First-principles data

Q: What does r2SCAN+rVV10 with HSE06 band edges give for a bilayer with bismuth oxybromide on top of MgAl2Se4 (remark: this method failed a lab check: barrier for holes)?
A: The ΔEv (MgAl2Se4 relative to BiOBr) is 2.585 eV.

Q: What does r2SCAN+rVV10 with HSE06 band edges give for orthorhombic CsS(011)/tetragonal germanium dioxide (110)?
A: The ΔEv (CsS relative to GeO2) is 3.26 eV and the ΔEc (CsS relative to GeO2) is 2.22 eV.

Q: What does r2SCAN+rVV10 with HSE06 band edges give for rhombohedral KHoS2(0001)/trigonal InSiTe3(0001) (remark: 4f levels left out)?
A: The ΔEv (KHoS2 relative to InSiTe3) is 0.45 eV and the ΔEc (KHoS2 relative to InSiTe3) is 2.76 eV.

Q: What does r²SCAN give for LaSi on Si(001), with segregated S?
A: The interfacial energy is 0.17 J/m2.

Q: What does r2SCAN+rVV10 give for α-MoB-type molybdenum monoboride (112) with a copper(001) overlayer?
A: The work of separation is 3.70 J/m2, the adhesion work (no more than twice the surface energy of the metal) is 3.70 J/m2, the contact angle (CA) is 34 deg and the equilibrium interface separation deq is 1.59 Å.

Task: estimate the HSE06 result for ordered Si0.75Ge0.25 (space group P-4m2).
Answer: theoretical band gap with SOC 0.85 eV

Task: estimate the r2SCAN+rVV10 result for P-31m BaSb2O6(10-12) on Cmce Bi2TeO6(010).
Answer: work of separation 1.50 J/m2, shortest interatomic distance across the interface 2.04 Å and interface dipole -0.37 eV

Task: estimate the r2SCAN+rVV10 result for Cmcm TaB(010) on P-4m2 HgCdTe2(001) [zincblende (100)] (remark: this method failed a lab check: work of separation).
Answer: work of separation 2.67 J/m2

Task: estimate the r2SCAN with HSE06 band edges result for the diamond(100)/Pd2B interface (remark: this method failed its lab check).
Answer: n-type Schottky barrier height 4.34 eV and p-type Schottky barrier height 0.95 eV

Task: estimate the r²SCAN result for the diamond(100)/HfPd3 interface.
Answer: interfacial energy 4.70 J/m2

Task: estimate the r2SCAN+rVV10 result for a film of cubic thorium monophosphide (100) on orthorhombic nickel germanide (011).
Answer: work of separation 1.72 J/m2, shortest interatomic distance across the interface 2.35 Å and ΔΦ (ThP relative to NiGe) -1.92 eV

Q: What does r2SCAN+rVV10 give for a film of hexagonal Ti2AlC(0001) on cubic SrN2O6(111) (remark: this method failed a lab check: work of separation)?
A: The work of separation is 8.07 J/m2.

Q: What does r2SCAN+rVV10 with dielectric-dependent hybrid r2SCAN band edges give for tetragonal AlInAs2(100) [zincblende (110)]/tetragonal cadmium tin arsenide (110) (remark: not checked against measurements)?
A: The ΔEv (AlInAs2 relative to CdSnAs2) is -0.36 eV and the ΔEc (AlInAs2 relative to CdSnAs2) is 1.04 eV.

Task: estimate the r2SCAN+rVV10 with HSE06 band edges result for monoclinic Nb2Se3(10-1)/cubic titanium nickel tin (110) (remark: this method failed a lab check: a barrier's change between two metals on one substrate).
Answer: n-type Schottky barrier height -0.05 eV and p-type Schottky barrier height 0.65 eV

Task: estimate the r2SCAN+rVV10 with HSE06 band edges result for tetragonal Si3Ge(112) [diamond structure (110)]/orthorhombic Bi2Al4O9(010).
Answer: ΔEv (Si3Ge relative to Bi2Al4O9) 2.99 eV and ΔEc (Si3Ge relative to Bi2Al4O9) -0.04 eV

Task: estimate the r2SCAN+rVV10 result for Pm-3m ThRh3(111) on C2/c SnNb2O6(100).
Answer: shortest interatomic distance across the interface 2.43 Å and interface dipole 0.18 eV

Q: What does r2SCAN+rVV10 give for I4/mcm CuAl2(110) on Fm-3m Pd(111)?
A: The work of separation is 4.77 J/m2, the shortest interatomic distance across the interface is 2.42 Å and the ΔΦ (CuAl2 relative to Pd) is -0.83 eV.

Q: What does a dielectric-dependent hybrid + SOC give for the β-AlIn0.25Ga0.75O3/β-Al0.5In0.25Ga1.25O3 heterojunction, pseudomorphic on β-Al0.5In0.25Ga1.25O3(−201) (remark: this method failed a lab check: barrier for holes)?
A: The ΔEv (β-AlIn0.25Ga0.75O3 relative to β-Al0.5In0.25Ga1.25O3) is -0.206 eV.

Task: estimate the r2SCAN with hybrid band edges result for amorphous Ga0.7Ta0.3O1.8 on gallium nitride (remark: a learned potential made the glass).
Answer: ΔEv (GaN relative to Ga0.7Ta0.3O1.8) 1.215 eV

Task: estimate the HSE06 with r2SCAN's spin-orbit shift result for a bilayer with molybdenum ditelluride on top of tungsten diselenide.
Answer: theoretical bandgap of WSe2 1.720 eV and theoretical bandgap of MoTe2 1.367 eV

Q: What does r2SCAN+rVV10 give for a film of tetragonal tin(101) on titanium disilicide (021) (Cmcm)?
A: The work of separation is 1.48 J/m2, the shortest interatomic distance across the interface is 2.61 Å and the ΔΦ (Sn relative to TiSi2) is -0.58 eV.

Task: estimate the r2SCAN+rVV10 result for Fm-3m PbSe(100) on I-42m Ag2BaGeS4(001).
Answer: work of separation 0.39 J/m2, shortest interatomic distance across the interface 2.95 Å and interface dipole -0.34 eV

Task: estimate the r²SCAN result for S in place of As or P at the interface of In0.5Ga0.5As on InP(001) (1.43×10¹⁴ per cm²).
Answer: E_rel (P site, InP interior, main interface site = 0) 0.04 eV, E(P site, 6th atomic layer of InP) − E(main interface site) 0.04 eV, energy difference ΔE when replacing P in the fourth InP atomic layer, measured from the main interface site 0.02 eV, energy at the P site in the second atomic layer of InP relative to the main interface site 0.00 eV, ΔE vs. main interface site (As site, In0.5Ga0.5As atomic layer 1) 0.05 eV and E_rel (As site, In0.5Ga0.5As interior, main interface site = 0) 0.06 eV

Task: estimate the r2SCAN+rVV10 result for wolframite-type zinc tungstate (010) with an iridium(001) overlayer.
Answer: equilibrium interface separation deq 2.01 Å

Q: What does r²SCAN give for the interface between crystalline Zr3ScC4 and amorphous alumina, with 2 O/nm² at the interface (remark: a learned potential made the glass)?
A: The electrode work function (WF) after interface cleavage is 4.384 eV and the work of separation with slabs frozen at the interface geometry is 3.404 J/m2.

Q: What does r2SCAN+rVV10 with HSE06 band edges give for F-43m LuNiSb(110) on F-43m HfPdSn(110)?
A: The ΔEv (LuNiSb relative to HfPdSn) is 0.17 eV and the ΔEc (LuNiSb relative to HfPdSn) is -0.07 eV.

Task: estimate the r2SCAN+rVV10 with HSE06 band edges result for tetragonal silver indium sulfide (101)/tetragonal silver indium selenide (101) (remark: not checked against measurements).
Answer: ΔEv (AgInS2 relative to AgInSe2) -0.37 eV and ΔEc (AgInS2 relative to AgInSe2) 0.20 eV

Q: What does r2SCAN+rVV10 give for berlinite-type gallium phosphate (01−12) with a CuPd(110) overlayer (remark: this method failed a lab check: a work of adhesion's change between two substrates)?
A: The work of separation is 0.89 J/m2, the adhesion work (no more than twice the surface energy of the metal) is 0.89 J/m2 and the contact angle (CA) is 123 deg.

Q: What does r2SCAN with HSE06 band edges give for LaIr5 on 6H-SiC(000-1) (remark: this method failed its lab check)?
A: The n-type Schottky barrier height is 0.76 eV and the p-type Schottky barrier height is 2.15 eV.

Q: What does r2SCAN+rVV10 give for a film of cubic BaMoO3(111) on monoclinic AlGa3N4(010) [wurtzite (11-20)]?
A: The shortest interatomic distance across the interface is 1.86 Å and the interface dipole is -0.16 eV.

Task: estimate the r2SCAN+rVV10 with HSE06 band edges result for hexagonal aluminum nitride (11-20)/monoclinic tin niobate (100).
Answer: ΔEv (AlN relative to SnNb2O6) -0.07 eV and ΔEc (AlN relative to SnNb2O6) 3.09 eV

Q: What does r2SCAN+rVV10 give for Ag(111) on Sr-ended SrMoO3(001) (cubic perovskite structure)?
A: The work of separation is 1.13 J/m2, the adhesion work (no more than twice the surface energy of the metal) is 1.13 J/m2 and the contact angle (CA) is 95 deg.